Relaxed structures from a DFT study of SiH(NMe2)3 adsorbed on 4H-SiC(0001), with one H on each top Si atom

They can include metastable forms and reference structures, such as a clean host or a free molecule. Learned potentials proposed many of the starting structures, and made any amorphous part.

A slab (C54H43N3Si49), relaxed in r2SCAN+rVV10 with the first 36 atoms held:
149
Lattice="10.6518 0 0 -5.3259 9.2248 0 0 0 32" pbc="T T F"
H 0 0 5
H 5.326 0 5
H 2.663 1.537 5
H 7.989 1.537 5
H 0 3.075 5
H 5.326 3.075 5
H -2.663 4.612 5
H 2.663 4.612 5
H 0 6.15 5
H 5.326 6.15 5
H -2.663 7.687 5
H 2.663 7.687 5
C 0 0 6.098
C 5.326 0 6.098
C 2.663 1.537 6.098
C 7.989 1.537 6.098
C 0 3.075 6.098
C 5.326 3.075 6.098
C -2.663 4.612 6.098
C 2.663 4.612 6.098
C 0 6.15 6.098
C 5.326 6.15 6.098
C -2.663 7.687 6.098
C 2.663 7.687 6.098
Si 3.551 0 6.729
Si 8.877 0 6.729
Si 0.888 1.537 6.729
Si 6.213 1.537 6.729
Si -1.775 3.075 6.729
Si 3.551 3.075 6.729
Si 0.888 4.612 6.729
Si 6.213 4.612 6.729
Si -1.775 6.15 6.729
Si 3.551 6.15 6.729
Si -4.438 7.687 6.729
Si 0.888 7.687 6.729
C 3.551 0 8.617
C 8.877 0 8.617
C 0.888 1.538 8.617
C 6.214 1.538 8.617
C -1.775 3.075 8.617
C 3.551 3.075 8.617
C 0.888 4.612 8.617
C 6.214 4.612 8.617
C -1.775 6.15 8.617
C 3.55 6.15 8.617
C -4.438 7.687 8.617
C 0.888 7.687 8.617
Si 0 0 9.246
Si 5.326 0 9.245
Si 2.663 1.537 9.246
Si 7.989 1.537 9.245
Si 0 3.075 9.247
Si 5.326 3.075 9.245
Si -2.662 4.612 9.246
Si 2.663 4.612 9.245
Si 0 6.149 9.246
Si 5.326 6.15 9.245
Si -2.663 7.688 9.245
Si 2.663 7.687 9.245
C 0 0 11.13
C 5.326 0.001 11.128
C 2.663 1.538 11.13
C 7.989 1.537 11.128
C 0 3.076 11.131
C 5.326 3.075 11.128
C -2.663 4.612 11.129
C 2.663 4.612 11.128
C 0 6.149 11.129
C 5.325 6.15 11.128
C -2.663 7.688 11.128
C 2.663 7.688 11.128
Si 1.776 0 11.764
Si 7.101 0 11.763
Si -0.888 1.538 11.764
Si 4.438 1.538 11.764
Si 1.775 3.075 11.764
Si 7.101 3.074 11.762
Si -0.888 4.613 11.768
Si 4.438 4.612 11.763
Si 1.776 6.15 11.762
Si -3.551 6.15 11.761
Si -0.887 7.688 11.761
Si 4.438 7.688 11.764
C 1.776 -0.001 13.658
C 7.101 0 13.656
C -0.888 1.538 13.657
C 4.438 1.538 13.656
C 1.775 3.075 13.657
C 7.1 3.073 13.651
C -0.889 4.615 13.665
C 4.439 4.612 13.656
C 1.778 6.15 13.651
C 7.099 6.15 13.651
C -0.887 7.689 13.65
C 4.438 7.688 13.657
Si 0 0 14.273
Si 5.325 -0.001 14.271
Si 2.663 1.538 14.273
Si 7.988 1.538 14.271
Si 0 3.076 14.277
Si 5.327 3.075 14.272
Si 2.663 4.614 14.27
Si 7.981 4.612 14.273
Si 0.004 6.156 14.273
Si 5.327 6.15 14.271
Si -2.661 7.684 14.27
Si 2.663 7.686 14.272
H 0 0.001 15.765
H 2.662 1.539 15.764
H 7.985 1.54 15.762
H 0.005 3.067 15.768
H 5.33 3.075 15.763
H 2.663 4.616 15.762
H 7.947 4.606 15.76
H 5.328 6.149 15.762
H 0.027 6.184 15.759
H -2.652 7.667 15.759
H 2.661 7.683 15.763
H -0.001 9.223 15.762
H -1.063 4.933 17.327
H -4.076 7.682 17.642
H -2.001 8.903 17.646
H 8.635 2.926 17.912
H 1.155 4.795 17.912
H 6.458 6.138 18.504
C -3.753 7.134 18.537
H -0.596 8.254 18.508
C -1.68 8.352 18.54
Si -1.437 5.566 18.613
N -2.308 7.047 18.601
H 7.057 2.722 18.687
H 2.092 6.085 18.68
C 8.097 3.035 18.855
C 1.32 5.322 18.853
N -2.492 4.405 19.313
N 0.089 5.922 19.316
H -4.16 7.667 19.408
H -1.948 8.966 19.412
H 8.538 2.335 19.58
H 1.727 4.601 19.578
H 6.414 4.362 20.496
H 0.965 7.439 20.492
C 7.48 4.615 20.572
C 0.234 6.622 20.573
H -3.099 5.662 20.873
H -0.719 7.058 20.878
H 7.907 3.999 21.376
H 0.577 5.954 21.376

A slab (C54H43N3Si49), relaxed in r2SCAN+rVV10 with the first 36 atoms held:
149
Lattice="10.6518 0 0 -5.3259 9.2248 0 0 0 32" pbc="T T F"
H 0 0 5
H 5.326 0 5
H 2.663 1.537 5
H 7.989 1.537 5
H 0 3.075 5
H 5.326 3.075 5
H -2.663 4.612 5
H 2.663 4.612 5
H 0 6.15 5
H 5.326 6.15 5
H -2.663 7.687 5
H 2.663 7.687 5
C 0 0 6.098
C 5.326 0 6.098
C 2.663 1.537 6.098
C 7.989 1.537 6.098
C 0 3.075 6.098
C 5.326 3.075 6.098
C -2.663 4.612 6.098
C 2.663 4.612 6.098
C 0 6.15 6.098
C 5.326 6.15 6.098
C -2.663 7.687 6.098
C 2.663 7.687 6.098
Si 3.551 0 6.729
Si 8.877 0 6.729
Si 0.888 1.537 6.729
Si 6.213 1.537 6.729
Si -1.775 3.075 6.729
Si 3.551 3.075 6.729
Si 0.888 4.612 6.729
Si 6.213 4.612 6.729
Si -1.775 6.15 6.729
Si 3.551 6.15 6.729
Si -4.438 7.687 6.729
Si 0.888 7.687 6.729
C 3.551 0 8.617
C 8.877 0 8.617
C 0.888 1.537 8.617
C 6.214 1.537 8.617
C -1.775 3.075 8.617
C 3.551 3.075 8.617
C 0.888 4.612 8.617
C 6.214 4.612 8.617
C -1.775 6.15 8.617
C 3.551 6.15 8.617
C -4.438 7.687 8.617
C 0.888 7.687 8.617
Si 0 0 9.246
Si 5.326 0 9.246
Si 2.663 1.537 9.246
Si 7.989 1.537 9.246
Si 0 3.075 9.246
Si 5.326 3.075 9.246
Si -2.663 4.612 9.245
Si 2.663 4.612 9.246
Si 0 6.15 9.246
Si 5.326 6.15 9.246
Si -2.663 7.687 9.246
Si 2.663 7.687 9.246
C 0 0 11.129
C 5.326 0 11.13
C 2.663 1.537 11.13
C 7.989 1.537 11.129
C 0 3.075 11.129
C 5.326 3.075 11.129
C -2.663 4.612 11.128
C 2.663 4.612 11.129
C 5.326 6.15 11.129
C 0 6.15 11.129
C -2.663 7.688 11.129
C 2.663 7.687 11.129
Si 1.775 0 11.764
Si 7.101 -0.001 11.765
Si -0.887 1.537 11.764
Si 4.438 1.537 11.765
Si 1.775 3.074 11.764
Si 7.101 3.074 11.763
Si -0.887 4.612 11.764
Si 4.438 4.613 11.764
Si -3.55 6.15 11.762
Si 1.775 6.15 11.764
Si -0.888 7.688 11.764
Si 4.439 7.687 11.764
C 1.775 0 13.656
C -0.887 1.538 13.656
C 4.438 1.538 13.657
C 1.775 3.074 13.656
C 7.1 3.073 13.654
C -0.887 4.612 13.656
C 4.438 4.613 13.656
C -3.549 6.149 13.652
C 1.775 6.15 13.656
C -0.888 7.688 13.657
C 4.439 7.687 13.657
C 1.776 9.223 13.657
Si 0 0 14.273
Si 5.326 0 14.274
Si 2.663 1.537 14.274
Si 7.989 1.537 14.272
Si -0.001 3.075 14.273
Si 5.325 3.076 14.273
Si 2.662 4.612 14.271
Si 7.988 4.61 14.269
Si 5.33 6.149 14.271
Si 0 6.15 14.273
Si -2.663 7.687 14.272
Si 2.664 7.686 14.274
H 0 0.001 15.764
H 5.327 0.001 15.766
H 2.663 1.538 15.765
H 7.993 1.534 15.762
H -0.004 3.076 15.765
H 5.322 3.083 15.763
H 2.655 4.61 15.761
H 7.981 4.602 15.756
H 5.346 6.148 15.76
H 0.002 6.153 15.763
H -2.667 7.691 15.762
H 2.666 7.684 15.766
H 4.145 5.312 17.512
H -2.63 6.046 17.608
H 6.347 2.186 17.769
H 7.795 3.204 17.825
H -1.09 5.2 17.846
H 5.417 7.406 17.799
C -1.791 5.923 18.293
C 7.195 2.496 18.402
H -1.262 6.884 18.365
H 4.576 3.9 18.485
C 4.481 4.986 18.502
H 7.809 1.604 18.584
N 5.754 5.601 18.83
C 5.682 7.051 18.803
H -4.007 7.485 19.075
H 3.687 5.253 19.218
H 4.923 7.441 19.499
N 6.763 3.095 19.645
N -2.262 5.491 19.588
Si 6.854 4.791 19.883
H 5.048 1.886 19.973
H -0.486 4.51 20.211
C 5.976 2.207 20.471
C -1.19 5.288 20.541
H 6.543 1.301 20.721
H -0.619 6.213 20.687
H 6.563 4.966 21.334
H 5.703 2.703 21.404
H -1.594 4.986 21.509

A slab (C54H43N3Si49), relaxed in r2SCAN+rVV10 with the first 36 atoms held:
149
Lattice="10.6518 0 0 -5.3259 9.2248 0 0 0 32" pbc="T T F"
H 0 0 5
H 5.326 0 5
H 2.663 1.537 5
H 7.989 1.537 5
H 0 3.075 5
H 5.326 3.075 5
H -2.663 4.612 5
H 2.663 4.612 5
H 0 6.15 5
H 5.326 6.15 5
H -2.663 7.687 5
H 2.663 7.687 5
C 0 0 6.098
C 5.326 0 6.098
C 2.663 1.537 6.098
C 7.989 1.537 6.098
C 0 3.075 6.098
C 5.326 3.075 6.098
C -2.663 4.612 6.098
C 2.663 4.612 6.098
C 0 6.15 6.098
C 5.326 6.15 6.098
C -2.663 7.687 6.098
C 2.663 7.687 6.098
Si 3.551 0 6.729
Si 8.877 0 6.729
Si 0.888 1.537 6.729
Si 6.213 1.537 6.729
Si -1.775 3.075 6.729
Si 3.551 3.075 6.729
Si 0.888 4.612 6.729
Si 6.213 4.612 6.729
Si -1.775 6.15 6.729
Si 3.551 6.15 6.729
Si -4.438 7.687 6.729
Si 0.888 7.687 6.729
C 3.551 0 8.617
C 8.877 0 8.617
C 0.888 1.537 8.617
C 6.214 1.537 8.617
C -1.775 3.075 8.617
C 3.551 3.075 8.617
C 0.888 4.612 8.617
C 6.214 4.612 8.617
C -1.775 6.15 8.617
C 3.551 6.15 8.617
C -4.438 7.687 8.617
C 0.888 7.687 8.617
Si 0.001 0 9.246
Si 5.327 -0.001 9.246
Si 2.663 1.537 9.246
Si 7.989 1.538 9.246
Si 0.001 3.075 9.246
Si 5.327 3.075 9.246
Si -2.662 4.612 9.246
Si 2.663 4.612 9.245
Si 0 6.15 9.246
Si 5.327 6.15 9.245
Si -2.662 7.688 9.246
Si 2.664 7.687 9.246
C 0.001 0 11.13
C 5.327 -0.001 11.129
C 2.664 1.537 11.129
C 7.99 1.538 11.13
C 0.001 3.074 11.13
C 5.327 3.074 11.128
C -2.662 4.612 11.129
C 2.663 4.612 11.128
C 0 6.15 11.129
C 5.327 6.15 11.128
C -2.662 7.688 11.129
C 2.664 7.688 11.129
Si 1.776 0 11.764
Si 7.102 0 11.764
Si -0.887 1.537 11.765
Si 4.439 1.537 11.763
Si 1.776 3.075 11.765
Si 7.102 3.075 11.765
Si -0.886 4.612 11.764
Si 4.439 4.612 11.761
Si -3.549 6.15 11.763
Si 1.776 6.15 11.762
Si -0.887 7.687 11.764
Si 4.439 7.687 11.765
C 4.44 4.613 13.649
C 1.776 0 13.657
C 7.103 0 13.657
C -0.887 1.537 13.659
C 4.439 1.536 13.654
C 1.777 3.075 13.658
C 7.101 3.076 13.66
C -0.885 4.612 13.655
C -3.548 6.15 13.654
C 1.776 6.151 13.653
C -0.887 7.687 13.658
C 4.44 7.686 13.658
Si 0.001 -0.001 14.275
Si 5.327 0 14.273
Si 2.665 1.536 14.273
Si 7.989 1.538 14.275
Si 0.002 3.075 14.274
Si 5.322 3.076 14.272
Si -2.66 4.614 14.271
Si 2.667 4.615 14.269
Si 0.003 6.149 14.273
Si 5.329 6.146 14.27
Si -2.663 7.687 14.273
Si 2.664 7.687 14.273
H 5.327 0.001 15.764
H 2.67 1.53 15.764
H 7.987 1.537 15.767
H -0.001 3.075 15.765
H 5.301 3.079 15.761
H -2.652 4.621 15.761
H 2.676 4.628 15.756
H 0.007 6.146 15.764
H 5.335 6.134 15.76
H -2.665 7.685 15.765
H 2.659 7.689 15.763
H -5.324 9.223 15.767
H 6.645 3.691 17.503
H 2.722 3.171 17.635
H 4.494 7.026 17.75
H 5.257 1.693 17.827
H 1.21 4.066 17.862
H 3.014 6.06 17.867
C 1.896 3.34 18.325
H 1.341 2.397 18.437
H 6.267 5.168 18.399
C 3.67 6.736 18.421
C 6.317 4.08 18.473
H 3.1 7.647 18.649
C 5.022 2.083 18.826
N 5.018 3.536 18.818
H 4.044 1.701 19.12
H 7.095 3.818 19.207
H 5.771 1.675 19.522
N 2.396 3.805 19.598
N 4.144 6.102 19.63
Si 3.972 4.413 19.874
H 5.928 7.223 19.879
H 0.665 4.873 20.198
C 5.013 6.942 20.422
C 1.344 4.084 20.553
H 0.742 3.188 20.744
H 4.504 7.872 20.707
H 4.272 4.229 21.323
H 5.308 6.425 21.335
H 1.77 4.411 21.503
